Computed values

* MnAu2Ag6 [C2/m]: SevenNet-l3i5 (machine-learned potential) (remark: without LO-TO splitting) highest-frequency Γ mode without LO–TO splitting 163 cm-1
* Ca-Sc-Zn compound CaSc2Zn9 [C2/m, No. 12]: GGA-PBEsol (remark: without LO-TO splitting) highest-frequency Γ mode without LO–TO splitting 254 cm-1
* MnZnF4 [P21/c]: MACE-MPA-0 (machine-learned potential) (remark: not the ground state; without LO-TO splitting) highest-frequency Γ mode without LO–TO splitting 450 cm-1
* Ti-Au-Zn compound TiAu2Zn2 [Cmcm, No. 63]: PET-MAD-S 1.6 (machine-learned potential) (remark: without LO-TO splitting) highest-frequency Γ mode without LO–TO splitting 240 cm-1